{"formula": "the reaction SiH3CH3* → SiH2CH3* + H* on Si-terminated IrSi(011) (axes b < a < c) precovered with 8.9 CH3 per nm²", "case": "1.57 nm² cell", "xc": "harmonic transition-state theory on RPBE//rev-vdW-DF2", "remark": "the layer rearranges into a lower form than its reference; the layer has a lower arrangement that the search missed; counts from the reactant's rearranged layer; the top may be too high, as its layer is in a higher form than the reactant's; the reactant is unbound in this method, so this means little", "log10 of the forward rate constant in s⁻¹ at 200 °C": -20.3, "log10 of the forward rate constant in s⁻¹ at 300 °C": -14.8, "log10 of the forward rate constant in s⁻¹ at 400 °C": -11.0}
{"formula": "elementary step HfCl4(ads) + SiH3(ads) → HfCl3(ads) + SiH3Cl(ads) on Si-terminated HfSi(210) (b < c < a axis setting)", "xc": "harmonic transition-state theory on rev-vdW-DF2", "remark": "this method missed its lab check on barriers", "log10 of the forward rate constant in s⁻¹ at 200 °C, per site at unit coverages": 3.3, "log10 of the forward rate constant in s⁻¹ at 300 °C, per site at unit coverages": 5.0, "log10 of the forward rate constant in s⁻¹ at 400 °C, per site at unit coverages": 6.2, "log10(k_rev/s⁻¹) at 300 °C, per site at unit coverages": 8.9}
{"formula": "reaction Ir(MeCp)* + H* → Ir* + MeCpH* on Ir(100)", "case": "MeCpH: 1-methylcyclopentadiene", "xc": "harmonic transition-state theory on r2SCAN+rVV10//rev-vdW-DF2", "remark": "the same calculation in rev-vdW-DF2 missed its lab check on barriers; only an estimate, as no saddle converged", "log10 of the forward rate constant in s⁻¹ at 200 °C, per site at unit coverages": -10.1, "log10 of the forward rate constant in s⁻¹ at 300 °C, per site at unit coverages": -6.2, "log10 of the forward rate constant in s⁻¹ at 400 °C, per site at unit coverages": -3.5, "log10(k_rev/s⁻¹) at 300 °C, per site at unit coverages": 3.0}
{"formula": "Si(CH3)(CHCH2)* dissociating to SiCHCH2* + CH3* on Al/Cu-terminated η2 CuAl(001) in the b < c < a axis convention", "xc": "harmonic transition-state theory on RPBE//rev-vdW-DF2", "log10 of the forward rate constant in s⁻¹ at 200 °C": 1.3, "log10 of the forward rate constant in s⁻¹ at 300 °C": 3.4, "log10 of the forward rate constant in s⁻¹ at 400 °C": 4.8, "log10(k_rev/s⁻¹) at 300 °C, per site at unit coverages": 4.8}
{"formula": "reaction NiCp(NO)* → Ni(Cp)* + NO* on Ni-terminated δ-Ni2Si(100) (axes b < a < c) precovered with 5.7 CH3 per nm²", "case": "periodic surface cell of 1.05 square nanometres", "xc": "harmonic transition-state theory on optB88-vdW//rev-vdW-DF2", "remark": "the same calculation in rev-vdW-DF2 missed its lab check on clean surfaces' barriers; the layer rearranges into a higher form than its reference, and a lower one may exist; DFT didn't follow the whole path; may be too fast, as any rise to the separated fragments isn't counted", "log10 of the forward rate constant in s⁻¹ at 200 °C": 5.2, "log10 of the forward rate constant in s⁻¹ at 300 °C": 6.6, "log10 of the forward rate constant in s⁻¹ at 400 °C": 7.7, "common logarithm of the reaction probability per surface collision from the gas phase at 300 °C, layer blocking not included": 0.0}
{"formula": "elementary step CH3C(C)CH* → CH3CC* + CH* on RuAl(110) with mixed Al/Ru termination", "xc": "harmonic transition-state theory on r2SCAN+rVV10//rev-vdW-DF2", "remark": "the same calculation in rev-vdW-DF2 missed its lab check on barriers; the slab's lower magnetic state isn't used", "log10 of the forward rate constant in s⁻¹ at 200 °C": 5.7, "log10 of the forward rate constant in s⁻¹ at 300 °C": 7.0, "log10 of the forward rate constant in s⁻¹ at 400 °C": 8.0, "log10(k_rev/s⁻¹) at 300 °C, per site at unit coverages": 2.2}
{"formula": "splitting of surface-bound CH2CHCH2 into surface-bound CH2CHCH and H on the Al/Ir-terminated (110) face of IrAl already carrying 3.9 adsorbed aluminum atoms per square nanometer", "case": "periodic surface cell of 1.02 square nanometres", "xc": "harmonic transition-state theory on optB88-vdW//rev-vdW-DF2", "remark": "the same calculation in rev-vdW-DF2 missed its lab check on clean surfaces' barriers; the barrier may be too high, as the path starts above the reactants' lowest state", "log10 of the forward rate constant in s⁻¹ at 200 °C": 2.2, "log10 of the forward rate constant in s⁻¹ at 300 °C": 4.0, "log10 of the forward rate constant in s⁻¹ at 400 °C": 5.3, "log10(k_rev/s⁻¹) at 300 °C, per site at unit coverages": 0.6}
{"formula": "CH3N(CH)CH2(a) → CH3NCH2(a) + CH(a) at the Al-terminated NiAl(100) surface", "xc": "harmonic transition-state theory on r2SCAN+rVV10//rev-vdW-DF2", "remark": "the same calculation in rev-vdW-DF2 missed its lab check on barriers", "log10 of the forward rate constant in s⁻¹ at 200 °C": 1.8, "log10 of the forward rate constant in s⁻¹ at 300 °C": 4.0, "log10 of the forward rate constant in s⁻¹ at 400 °C": 5.5, "log10(k_rev/s⁻¹) at 300 °C, per site at unit coverages": -2.8}
{"formula": "MoCl5(ads) → MoCl4(ads) + Cl(ads) on Mo3Si(110) (Si termination, H precoverage 14.8 nm⁻²)", "case": "periodic surface cell of 1.35 square nanometres", "xc": "harmonic transition-state theory on RPBE//rev-vdW-DF2", "remark": "the layer rearranges into a higher form than its reference, and a lower one may exist; a lower path, on which other bonds change too, may exist; may be too fast, as any rise to the separated fragments isn't counted", "log10 of the forward rate constant in s⁻¹ at 200 °C": 9.7, "log10 of the forward rate constant in s⁻¹ at 300 °C": 10.2, "log10 of the forward rate constant in s⁻¹ at 400 °C": 10.6}
{"formula": "decomposition of surface-bound HCOOH to surface-bound HCOO and hydrogen adatom on Rh(100)", "xc": "harmonic transition-state theory on optB88-vdW//rev-vdW-DF2", "remark": "the same calculation in rev-vdW-DF2 missed its lab check on barriers", "log10 of the forward rate constant in s⁻¹ at 200 °C": 10.5, "log10 of the forward rate constant in s⁻¹ at 300 °C": 10.9, "log10 of the forward rate constant in s⁻¹ at 400 °C": 11.2, "log10(k_rev/s⁻¹) at 300 °C, per site at unit coverages": 4.5, "log10 of the reactive sticking coefficient at 300 °C": 0.0}
{"formula": "cyclo[C(CH2CH3)(SiCl3)CHCHCHCH]* → cyclo[C(CH2CH3)(SiCl2)CHCHCHCH]* + Cl* on the Ni/Si-terminated NiSi(010) surface (axes b < a < c)", "xc": "harmonic transition-state theory on r2SCAN+rVV10//rev-vdW-DF2", "remark": "the same calculation in rev-vdW-DF2 missed its lab check on barriers", "log10 of the forward rate constant in s⁻¹ at 200 °C": -3.0, "log10 of the forward rate constant in s⁻¹ at 300 °C": -0.2, "log10 of the forward rate constant in s⁻¹ at 400 °C": 1.8, "log10(k_rev/s⁻¹) at 300 °C, per site at unit coverages": -12.0, "log10 of the reactive sticking coefficient at 300 °C": 0.0}
{"formula": "the reaction MoCp2* → Mo(Cp)* + (Cp)* on Mo/Si-terminated tetragonal MoSi2(110)", "xc": "harmonic transition-state theory on optB88-vdW//rev-vdW-DF2", "remark": "the same calculation in rev-vdW-DF2 missed its lab check on barriers", "log10 of the forward rate constant in s⁻¹ at 200 °C": 6.8, "log10 of the forward rate constant in s⁻¹ at 300 °C": 8.0, "log10 of the forward rate constant in s⁻¹ at 400 °C": 8.8, "log10(k_rev/s⁻¹) at 300 °C, per site at unit coverages": 8.7}